formula; symmetry; system; theory; remark; step formation energy E_step per unit cell along the step [meV]; ledge energy per unit length [meV/Å]
TiN; Fm-3m; open step along [11-2] on the N-ended (111) surface, unreconstructed, one layer high, from the vicinal (7 11 9) surface with terraces 13.4 Å wide, second lowest-energy edge termination in PBEsol at midway chemical potentials, whose least coordinated atom is N with 2 neighbours, stoichiometric; r2SCAN+rVV10 on rescaled PBEsol geometries; "this method missed its lab check; a single point with large forces left, so relaxing it would change the energy; may include a rearrangement that the flat terrace's cell can't make; the unreconstructed terrace may be unstable against steps"; 1085; 209.2
Co; Fm-3m; close-packed ledge of type A, with a fourfold microfacet, on (111)-oriented surfaces, no reconstruction, monolayer-high, from the (112) vicinal surface with 5.7 Å wide terraces; PBEsol; the same calculation in r2SCAN+rVV10 missed its lab check; 523; 213.6